Simulation summary

We ran transition-state theory on HSE06-D3(BJ)//r2SCAN+rVV10 on MoCl5 adsorbed on a full inhibitor layer of 3-hexyne (bound by hexyne + H* → C6H11*; 2.5 per nm²) on amorphous HfO2 surface bearing 6.7 OH groups per nm² (1.19 nm² of surface per supercell) (remark: not checked against measurements; one patch of a glass that a learned potential made; the adsorbed precursor is ionized, so this holds only at about one per cell; with estimated vibrations) and found that its Arrhenius activation energy for molecular desorption (400 °C) is 1.26 eV, its log10 of the rate coefficient for molecular desorption in s⁻¹ at 250 °C is 4.3, its log10 of the rate coefficient for molecular desorption in s⁻¹ at 400 °C is 7.1 and its log10 of the rate coefficient for molecular desorption in s⁻¹ at 550 °C is 8.8.
When dicarbonyl(cyclopentadienyl)(ethyl)ruthenium adsorbed on a full inhibitor layer of acetylacetone (enol) (bound by Hacac + NH2* → C5H7O2* + NH3; 3.4 per nm²), less one molecule per cell, on amorphous Si3N4 with 4.3 NH2 and 4.3 NH per nm² (1.16 nm² cell) is calculated with transition-state theory on rev-vdW-DF2//r2SCAN+rVV10 (remark: not checked against measurements; one patch of a glass that a learned potential made; the slab has a lower form; with estimated vibrations), the Arrhenius activation energy for molecular desorption (250 °C) is 0.67 eV, the log10 of the rate coefficient for molecular desorption in s⁻¹ at 150 °C is 10.0, the log10 of the rate coefficient for molecular desorption in s⁻¹ at 250 °C is 11.5 and the log10 of the rate coefficient for molecular desorption in s⁻¹ at 350 °C is 12.5.
When HfCl4 adsorbed on a full inhibitor layer of butyltrihydroxysilane (bound by Si(nBu)(OH)3 + H* → SiC4H11O2* + H2O; 2.8 per nm²), less one molecule per cell, on amorphous SiO2 surface bearing 4.1 OH groups per nm² (1.45 nm² of surface per supercell) is calculated with transition-state theory on r2SCAN+rVV10 (remark: not checked against measurements; one patch of a glass that a learned potential made; the slab has a lower form; with estimated vibrations), the Arrhenius activation energy for molecular desorption (250 °C) is 1.70 eV, the lg(A/s⁻¹) for desorption of the undissociated molecule, T = 250 °C is 18.4, the log10 of the rate coefficient for molecular desorption in s⁻¹ at 150 °C is -1.9, the log10 of the rate coefficient for molecular desorption in s⁻¹ at 250 °C is 2.0 and the log10 of the rate coefficient for molecular desorption in s⁻¹ at 350 °C is 4.7.
When H2 adsorbed on a full inhibitor layer of hexafluoroacetylacetone (enol) (bound by Hhfac → C5HO2F6* + ½ H2; 2.0 per nm²) on bare W(110) (1.48 nm² cell) is calculated with transition-state theory on rev-vdW-DF2//r2SCAN+rVV10 (remark: r2SCAN+rVV10 missed its lab check on layers' densities and losses; the adsorbed molecule has a nearly broken bond), the Arrhenius activation energy for molecular desorption (250 °C) is 0.44 eV, the log10 of the rate coefficient for molecular desorption in s⁻¹ at 150 °C is 9.9, the log10 of the rate coefficient for molecular desorption in s⁻¹ at 250 °C is 10.9, the log10 of the rate coefficient for molecular desorption in s⁻¹ at 350 °C is 11.6 and the log10 of the rate coefficient for molecular desorption in s⁻¹ at 450 °C is 12.1.
When MoCl5 adsorbed on a full inhibitor layer of (dimethylamino)trimethylsilane (bound by SiMe3(NMe2) + H* → SiC3H9* + C2H7N; 2.7 per nm²) on amorphous Al2O3 surface bearing 7.2 OH groups per nm² (1.11 nm² of surface per supercell) is calculated with transition-state theory on HSE06-D3(BJ)//r2SCAN+rVV10 (remark: not checked against measurements; one patch of a glass that a learned potential made; the slab has a lower form; with estimated vibrations), the Arrhenius activation energy for molecular desorption (400 °C) is 0.69 eV, the log10 of the rate coefficient for molecular desorption in s⁻¹ at 250 °C is 9.9, the log10 of the rate coefficient for molecular desorption in s⁻¹ at 400 °C is 11.4 and the log10 of the rate coefficient for molecular desorption in s⁻¹ at 550 °C is 12.3.
When pentakis(dimethylamido)tantalum adsorbed on a full inhibitor layer of bis(dimethylamino)dimethylsilane (bound by SiMe2(NMe2)2 → SiC6H17N2* + ½ H2; 1.9 per nm²), less one molecule per cell, on clean Ru(0001) (1.57 nm² of surface per supercell) is calculated with transition-state theory on rev-vdW-DF2//r2SCAN+rVV10 (remark: not checked against measurements; with estimated vibrations), the Arrhenius activation energy for molecular desorption (250 °C) is 0.93 eV, the log10 of the rate coefficient for molecular desorption in s⁻¹ at 150 °C is 8.6, the log10 of the rate coefficient for molecular desorption in s⁻¹ at 250 °C is 10.7 and the log10 of the rate coefficient for molecular desorption in s⁻¹ at 350 °C is 12.1.
We ran transition-state theory on r2SCAN+rVV10 on MoCl5 adsorbed on a full inhibitor layer of butylphosphonic acid (bound by BuPO3H2 → PC4H10O3* + ½ H2; 5.4 per nm²) on clean Cu(111) (1.48 nm² of surface per supercell) (remark: not checked against measurements; the adsorbed precursor is ionized, so this holds only at about one per cell; with estimated vibrations) and found that its Arrhenius activation energy for molecular desorption (400 °C) is 0.89 eV, its lg(A/s⁻¹) for desorption of the undissociated molecule, T = 400 °C is 16.8, its log10 of the rate coefficient for molecular desorption in s⁻¹ at 250 °C is 8.2, its log10 of the rate coefficient for molecular desorption in s⁻¹ at 400 °C is 10.2 and its log10 of the rate coefficient for molecular desorption in s⁻¹ at 550 °C is 11.4.
We ran transition-state theory on rev-vdW-DF2//r2SCAN+rVV10 on MoOCl4 adsorbed on a full inhibitor layer of acetic acid (bound by AcOH → C2H3O* + O* + ½ H2; 3.9 per nm²) on clean Mo(110) (1.54 nm² of surface per supercell) (remark: not checked against measurements; with estimated vibrations) and found that its Arrhenius activation energy for molecular desorption (400 °C) is 1.47 eV, its log10 of the rate coefficient for molecular desorption in s⁻¹ at 250 °C is 3.4, its log10 of the rate coefficient for molecular desorption in s⁻¹ at 400 °C is 6.6 and its log10 of the rate coefficient for molecular desorption in s⁻¹ at 550 °C is 8.6.